{"formula": "short-circuited Pt(111)/wurtzite Al0.67Sc0.33N(0001)/Pt(111) capacitor", "case": "8 cation planes thick, ordered alloy with zigzag chains of the rarer cation, fcc Pt strained to fit the film, abrupt single-domain model, with Ga in place of all the outermost cations at its top interface, polarized away from the top interface, planes counted from the interface that the polarization points away from", "xc": "r2SCAN+rVV10", "remark": "not checked against measurements", "PDOS of cation plane 1 at the Fermi level [per eV per cation]": 0.031, "PDOS of cation plane 2 at the Fermi level [per eV per cation]": 0.0029, "PDOS of cation plane 3 at the Fermi level [per eV per cation]": 0.00064, "PDOS of cation plane 4 at the Fermi level [per eV per cation]": 0.00011, "PDOS of cation plane 5 at the Fermi level [per eV per cation]": 0.00030, "PDOS of cation plane 6 at the Fermi level [per eV per cation]": 0.00075}
{"formula": "zero-bias junction of FE Hf0.5Zr0.5O2(001) (Pca2_1) with O-terminated RuO2(100) on both sides", "case": "8 cation planes thick, ordered alloy, rutile RuO2 strained to fit the film, abrupt single-domain model, polarization counted from cubic fluorite, with 1/2 O removed and 1/2 F added for each outermost cation at its top interface, polarized toward the top interface, planes counted from the interface that the polarization points away from", "xc": "r2SCAN+rVV10", "remark": "not checked against measurements; an electrode reconstructed", "PDOS of cation plane 1 at the Fermi level [per eV per cation]": 0.058, "PDOS of cation plane 2 at the Fermi level [per eV per cation]": 0.0034, "PDOS of cation plane 3 at the Fermi level [per eV per cation]": 0.00044, "PDOS of cation plane 4 at the Fermi level [per eV per cation]": 3.1e-05, "PDOS of cation plane 5 at the Fermi level [per eV per cation]": 9.2e-06, "PDOS of cation plane 6 at the Fermi level [per eV per cation]": 9e-05}
{"formula": "orthorhombic (Pca2_1) ZrO2(001) ferroelectric capacitor with Mo(110) electrodes at zero bias", "case": "8 cation planes thick, bcc Mo strained to fit the film, abrupt single-domain model, polarization counted from cubic fluorite, with 1 O added for each outermost cation at its top interface, polarized toward the top interface, planes counted from the interface that the polarization points away from", "xc": "r2SCAN+rVV10", "remark": "not checked against measurements", "PDOS of cation plane 1 at the Fermi level [per eV per cation]": 0.085, "PDOS of cation plane 2 at the Fermi level [per eV per cation]": 0.0045, "PDOS of cation plane 3 at the Fermi level [per eV per cation]": 0.00027, "PDOS of cation plane 4 at the Fermi level [per eV per cation]": 2.7e-05, "PDOS of cation plane 5 at the Fermi level [per eV per cation]": 2.1e-05, "PDOS of cation plane 6 at the Fermi level [per eV per cation]": 0.00026}